Calculated properties

Se₂Te₂TiZr [Pm, No. 6] was studied in optB86b-vdW (remark: doubtful: it includes the strain energy of another functional's geometry), where its ΔE_f equals -1.02 eV atom⁻¹.
Within PET-OMAD-S (machine-learned potential), a neutral V vacancy (3-fold site) in Ta2VN3 [P3] (36-atom cell, from the pure elements) is found to have an energy of formation of 3.97 eV.
Within PBE, the (110) CNNbTi surface [P4/mmm, No. 123] (film thickness 8.7 Å) is found to have an electron work function of 3.13 eV.
Within PBE, Co₃Fe₂Ni₂Pt [Fmm2, No. 42] is found to have a calculated E_g of 0.00 eV.
the (110) AlMn₂Ta surface [Fm3̄m, No. 225] (film thickness 4.2 Å) was studied in PBEsol, where its electronic DOS in a window of about ±0.2 eV centered on the Fermi energy equals 0.812 states/eV per atom, its spin polarization P close to the Fermi level equals -32.86 % and its highest spin moment of any atom equals 1.925 μB.
The Ge_S⁰ defect (next to 1 Ge and 2 Sn) in Ge₃S₂Se₂Sn [Pm, No. 6] (32-atom supercell, referenced to the pure elements) was studied in r2SCAN+rVV10 (remark: doubtful: it includes the strain energy of another functional's geometry), where its energy of formation equals 2.87 eV.
The (11-20) surface of Mo2N [R-3m] (4.4 Å film) was studied in PET-OMat-S (machine-learned potential), where its γ_surf equals 2.51 J/m^2.
Within PBE+D3(BJ), an ultrathin sheet of cuprous chloride [P4₂/ncm, No. 138] (1 ML) is found to have a mean nearest-neighbour distance of 2.170 Å, a thickness between the outermost atoms of 3.425 Å, an a of 5.329 Å and a lattice parameter b of 5.474 Å.